DFT results

r2SCAN+rVV10 gives BiCdInS4 (space group Imma, No. 74) an energy separation between the two highest valence bands of 0.00 eV.

r2SCAN gives RbVWO6 (space group P312, No. 149) an energy separation between the two highest valence bands of 0.34 eV.